DFT results

DD-PBE0 run on N on O's site in amorphous InGaZnO4 of low density (5.24 g/cm³), at an O site originally bonded to Ga at 1.87 Å, In at 2.11 Å, In at 2.15 Å, Fermi level at the conduction band minimum, against ½N2 and ½O2 (remark: a learned potential made the glass; not checked against measurements, and a related check on crystals missed; a single hole may be bound too weakly; one site in one model) finished: formation energy in charge state 0 = 4.65 eV
r²SCAN+rVV10//rev-vdW-DF2 run on RuO(cymene) adsorbed on Ru(0001), cymene: p-cymene (remark: the same calculation in rev-vdW-DF2 missed its lab check) finished: E_form using solid Ru and CH4, H2O and H2 gases as references = 8.24 eV
r²SCAN+rVV10//rev-vdW-DF2 run on Mo(110) with adsorbed CH3C(O)CC(CH)O (remark: the same calculation in rev-vdW-DF2 missed its lab check) finished: E_f [CH4(g)/H2O(g)/H2(g) reference] = 3.84 eV
RPBE//rev-vdW-DF2 run on Ir(111) with adsorbed PF (remark: the same calculation in rev-vdW-DF2 missed its lab check) finished: E_f [HF(g)/PH3(g)/H2(g) reference] = -2.05 eV
DD-PBE0 run on F_O defect in a-In-Ga-Zn-O with a cation ratio of In:Ga:Zn = 2:1:1, O site with d(O–Zn) = 1.94 Å and d(O–In) = 2.12, 2.14, 2.19 Å in the defect-free cell, εF at CBM, μ = ½E(F2) and ½E(O2) (remark: a learned potential made the glass; not checked against measurements; one site in one model) finished: formation energy in charge state +1 = -0.28 eV
r²SCAN run on O at an interstitial site in amorphous In-Ga-Zn oxide (In:Ga:Zn = 1:4:1 at. ratio), at a site where it rests at charge 0 as a peroxide ion, with O bonded to Ga at 1.89 Å, In at 2.11 Å, and O bonded to Ga at 1.94 Å, Zn at 2.10 Å, Fermi level at the conduction band minimum, against ½O2 (remark: a learned potential made the glass; not checked against measurements, and a related check on crystals missed; a single hole may be bound too weakly; one site in one model) finished: formation energy in charge state -1 = -0.26 eV
RPBE//rev-vdW-DF2 run on Co(0001) with adsorbed Co(CO)2 (remark: the same calculation in rev-vdW-DF2 missed its lab check) finished: E_form using solid Co and CH4, H2O and H2 gases as references = 3.94 eV
r²SCAN run on F at an interstitial site in amorphous In-Ga-Zn oxide (In:Ga:Zn = 4:1:1 at. ratio), fluoride site at q = -1, F–In bond lengths 2.11, 2.15 and 2.64 Å, EF at the CBM, referenced to ½F2 (remark: a learned potential made the glass; not checked against measurements; one site in one model) finished: formation energy in charge state -1 = -3.14 eV
HSE06 run on near-interfacial V_O in an amorphous HfO2/InGa3Zn2O8 bilayer, both layers amorphous, at a depth of 5.5 Å in amorphous HfO2 from interface 2, 4-fold coordinated by Hf, EF = E_VBM of a-InGa3Zn2O8, relative to molecular O2 (remark: one site in one model; a nearby site is lower; a lower state of another sort isn't counted; a lower structure may be missing; not checked against measurements) finished: defect formation energy in charge state +2 = -0.65 eV
RPBE//rev-vdW-DF2 run on MoH(ads) on β-Mo2N(001) (Mo/N-term.) (remark: the same calculation in rev-vdW-DF2 missed its lab check) finished: E_f relative to Mo(s) and H2(g) = 1.59 eV
DD-PBE0 run on interstitial N2 molecule in 2:1:3 amorphous In-Ga-Zn oxide (ratio In:Ga:Zn), at a site next to a void, relaxing in charge state 0 to molecular N2 with one N not bonded to any metal and the other bonded to Zn at 2.20 Å, Fermi level at the CBM, relative to N2 gas (remark: a learned potential made the glass; not checked against measurements; without dispersion; one site in one model) finished: formation energy in charge state 0 = 1.77 eV
optB88-vdW//rev-vdW-DF2 run on SiF3 on Si-terminated C54-TiSi2(111) (remark: the same calculation in rev-vdW-DF2 missed its lab check) finished: E_f [HF(g)/SiH4(g)/H2(g) reference] = -4.53 eV